Simulation summary

Calculations on IrO$_2$(110) with a Ta$_5$B$_6$(010) overlayer with r2SCAN+rVV10 yield a work of separation (WoS) of 5.81 J/m2, a closest atomic contact across the interface of 2.07 Å and a work function of the film minus that of the substrate of -1.57 eV.

With r2SCAN shifted to the HSE06 gap, we obtain for Ca$_2$SnIrO$_6$ (#14) an α$_{direct}$ at λ = 589 nm of 26 per μm.

With r2SCAN with spin–orbit coupling, we obtain for CaCm2S4 (I-42d) a MAE density of -2.84 MJ/m³ and an anisotropy energy E$_{ani}$ of -1.4 meV per magnetic atom.

With HSE06 with spin–orbit coupling, we obtain for n-type conduction in Ta$_2$NiSe$_7$ (#12) a S at carrier concentration 1e+18 cm⁻³ and T = 300 K of -6 μV K⁻¹, a S at carrier concentration 1e+19 cm⁻³ and T = 300 K of -6 μV K⁻¹ and a S at carrier concentration 1e+20 cm⁻³ and T = 300 K of -7 μV K⁻¹.

With r²SCAN, we obtain for the 193Ir Mössbauer resonance in LaInIrO$_6$ (#163) a quadrupolar splitting for Ir of 0.17 mm/s, an EFG tensor eigenvalue V$_{zz}$ for Ir of 0.94 ×10²¹ V/m² and a η$_Q$(Ir) of 1.

With r²SCAN, we obtain for La5GaGe2 (I4/mcm) a per-atom electron population of the occupied La(5d) states of 2.1, an occupied La 5d band centre relative to E$_F$ of -1.47 eV, a per-atom electron population of the occupied La(4f) states of 0.1, an occupied La 4f band centre relative to E$_F$ of -1.08 eV, a per-atom electron population of the occupied Ga(4s) states of 1.2 and an occupied Ga 4s band centre relative to E$_F$ of -5.73 eV.

Calculations on C26H28O4 (P-1) with r2SCAN+rVV10 shifted to the HSE06 gap yield a calculated absorption onset relative to the band gap of 0.09 eV.

Calculations on TiNiPtGa (I-4m2) with r²SCAN yield an EFG tensor eigenvalue V$_{zz}$ for Pt of -2.67 ×10²¹ V/m² and a η$_Q$(Pt) of 0.00.

Calculations on SrAgScSe$_3$ (#11) with HSE06 with spin–orbit coupling yield an electrical conductivity per relaxation time σ/τ of the undoped material at 600 K of 5.7e-06 ×10¹⁸ per Ω m s.

With HSE, we obtain for the point defect O$_{\mathrm{P}}$ in Ga$_3$Al$_2$P$_3$S$_3$ (#25) (Wyckoff position 2g (0, 0.17, 0.24)) (remark: further charges may be stable) a trap level E$_t$ − E$_v$ (+1/−1) of 1.47 eV and a trap depth E$_c$ − E$_t$ (+1/−1) of 1.21 eV.

Calculations on the point defect Al$_{\mathrm{Ti}}$ in Ruddlesden–Popper Sr$_3$Ti$_2$O$_7$ with r2SCAN with HSE06 band edges yield a trap level E$_t$ − E$_v$ (+1/0) of 0.64 eV.

Calculations on the point defect Li$_{\mathrm{Zn}}$ in MgZnO$_2$ (#26) with DD-RSH-CAM (remark: further charges may be stable) yield a trap level E$_t$ − E$_v$ (+1/0) of 1.57 eV and a trap depth E$_c$ − E$_t$ (+1/0) of 4.17 eV.

With r2SCAN+U, we obtain for HgCo(CO$_3$)$_2$ (#148) an EFG tensor eigenvalue V$_{zz}$ for C of 3.29 ×10²¹ V/m².

Calculations on Ca$_2$Ge(001) with a W$_2$C(010) overlayer with r2SCAN+rVV10 (remark: this method failed a lab check: work of separation) yield a work of separation (WoS) of 2.49 J/m2.

Calculations on Sr8Au2P (P-1) with r²SCAN yield a magnetic moment of 0.00 μB per atom.

Calculations on Ba$_4$AsS$_2$ (#63) with HSE yield a calculated bandgap of 0.28 eV.